Calculated properties

| compound | symmetry | system | method | result |
|---|---|---|---|---|
| W6Mo | Fmmm | +2% biaxial strain in the (010) plane, other dimensions held | PBEsol | mean distance to the nearest neighbour 2.748 Å; shortest distance from W to its first shell of neighbours 2.748 Å; longest distance from W to its first shell of neighbours 2.790 Å |
| ordered Ga0.5Al0.5P | P3m1, #156 | at the lattice parameters of GaAlAs2 | PBEsol | mean distance to the nearest neighbour 2.450 Å; mean distance from the P site to its 4 nearest neighbours 2.455 Å |
| HgCdSb | F-43m, #216 | at the lattice parameters of AgCdSb | PBEsol | mean distance to the nearest neighbour 2.831 Å; mean distance from the Hg site to its 8 nearest neighbours 2.831 Å |
| Zr3Si3N8 | R3 | +2.4% biaxial strain in the (0001) plane, other dimensions held | r2SCAN | mean distance to the nearest neighbour 1.816 Å; shortest distance from N to its first shell of neighbours 1.709 Å; longest distance from N to its first shell of neighbours 1.986 Å |
| TaVC2 | P4/mmm, #123 | at the lattice parameters of TaNbC2 | PBE | mean distance to the nearest neighbour 2.240 Å; mean distance from the V site to its 6 nearest neighbours 2.240 Å |
| Ru | Fm-3m | - | PBEsol | mean distance to the nearest neighbour 2.663 Å; lattice constant a 3.767 Å; mean distance from the Ru site to its 12 nearest neighbours 2.663 Å |
| TiSnS4 | Imma, #74 | [010]–[001] shear strain: +5.4% | PBEsol | mean distance to the nearest neighbour 2.454 Å; shortest distance from Sn to its first shell of neighbours 2.540 Å; longest distance from Sn to its first shell of neighbours 2.636 Å |
| InGa2B2As5 | I-4m2, #119 | at the lattice parameters of InGa2B2P5 | PBEsol | mean distance to the nearest neighbour 2.181 Å; mean distance from the As site to its first shell of neighbours 2.190 Å |
| NiS | P42/mmc, #131 | at the lattice parameters of PtS | PBEsol | mean distance to the nearest neighbour 2.306 Å; mean distance from the Ni site to its 4 nearest neighbours 2.306 Å |
| Pb2HfTiO6 | P4mm, #99 | +1.5% biaxial strain parallel to (100), zero out-of-plane strain | PBE | mean distance to the nearest neighbour 2.061 Å; shortest distance from O to its first shell of neighbours 1.749 Å; longest distance from O to its first shell of neighbours 2.103 Å |
| NaAu4Sb2 | R-3m | on the lattice of NaPt4Sb2 | r2SCAN | mean distance to the nearest neighbour 2.743 Å; mean distance from the Au site to its first shell of neighbours 2.864 Å |
| stannite Cu2CdSnS4 | - | at the lattice parameters of Cu2ZnSnS4 | PBE | mean distance to the nearest neighbour 2.324 Å; mean distance from the Cd site to its 4 nearest neighbours 2.513 Å |
| ScYAlN3 | I4mm, #107 | at the lattice parameters of ScInAlN3 | PBE | mean distance to the nearest neighbour 2.051 Å; mean distance from the Y site to its 6 nearest neighbours 2.278 Å |
| Ga3AlN2P2 | Cm, #8 | [010]–[100] shear strain: +1.5% | PBEsol | mean distance to the nearest neighbour 2.046 Å; shortest distance from N to its first shell of neighbours 1.877 Å; longest distance from N to its first shell of neighbours 2.109 Å |
| YSc2In2N5 | Imm2 | +1% uniaxial strain along [100], other dimensions held | PBE | mean distance to the nearest neighbour 2.311 Å; shortest distance from In to its first shell of neighbours 2.326 Å; longest distance from In to its first shell of neighbours 2.465 Å |
| NaGaBiI | P63mc, #186 | at the lattice parameters of InGaBiI | PBE | mean distance to the nearest neighbour 2.850 Å; mean distance from the Na site to its 4 nearest neighbours 3.057 Å |
| Lu2GaAlS5O | Cm, #8 | at the lattice parameters of In2GaAlS5O | PBEsol | mean distance to the nearest neighbour 2.273 Å; mean distance from the Lu site to its first shell of neighbours 2.560 Å |
| Fe2GaAs | P21, #4 | +2% biaxial strain parallel to (001), zero out-of-plane strain | LDA | mean distance to the nearest neighbour 2.323 Å; shortest distance from Ga to its first shell of neighbours 2.392 Å; longest distance from Ga to its first shell of neighbours 2.898 Å |
| CdSnO2 | P4mm, #99 | at the lattice parameters of CaSnO2 | rev-vdW-DF2 | mean distance to the nearest neighbour 2.224 Å; mean distance from the Cd site to its 4 nearest neighbours 2.234 Å |
| Hf2ZrMoN4 | P3m1, #156 | [1-100]–[0001] shear strain: +1.2% | PBEsol | mean distance to the nearest neighbour 2.224 Å; shortest distance from Zr to its first shell of neighbours 2.301 Å; longest distance from Zr to its first shell of neighbours 2.345 Å |
| Ba2ZrTiO6 | P4/mmm, #123 | +2.4% axial strain along [001] at fixed cross-section | PBEsol | mean distance to the nearest neighbour 2.189 Å; shortest distance from Zr to its first shell of neighbours 2.050 Å; longest distance from Zr to its first shell of neighbours 2.183 Å |
| GaSb | - | sheet | PBE | mean distance to the nearest neighbour 2.792 Å; height between the outermost atoms 3.599 Å; lattice constant a 4.269 Å; mean distance from the Ga site to its 8 nearest neighbours 2.905 Å |
| YInF6 | P4/mmm, #123 | +1.5% biaxial strain parallel to (110), zero out-of-plane strain | r2SCAN | mean distance to the nearest neighbour 2.120 Å; shortest distance from In to its first shell of neighbours 2.078 Å; longest distance from In to its first shell of neighbours 2.145 Å |
| Al2Rh | P4/mmm, #123 | [100]–[001] shear strain: +6.75% | PBE | mean distance to the nearest neighbour 2.499 Å; shortest distance from Al to its first shell of neighbours 2.473 Å; longest distance from Al to its first shell of neighbours 3.017 Å |